DFT results

When orthorhombic Sb2Se3 in Pnma is calculated with r²SCAN+rVV10, the density ρ is 5.74 g/cc, the energy relative to competing phases is -51 meV/atom and the cohesive energy (E_coh) is 3.03 eV atom⁻¹. Experimentally, it has a density of 5.81 g/cm³ (300 K) and a cohesive energy of 2.82 eV per atom (heats of formation). When Ag substituting for Zn (Ag_Zn) in ZnTe (zinc telluride) in P6₄22 is calculated with the study of a defect (r²SCAN+rVV10, against HSE06's band edges), the mid-gap defect formation energy in the most favourable chemical-potential limit is -0.06 eV. We ran r²SCANh on HfNiGe in Pnma and found that its density ρ is 11.38 g/cc and its energy relative to competing phases is 49 meV/atom. We ran r²SCAN+rVV10 on Mg₂CdS₃ in Cmc2₁ and found that its density ρ is 3.06 g/cc, its energy relative to competing phases is 33 meV/atom and its cohesive energy (E_coh) is 3.73 eV atom⁻¹.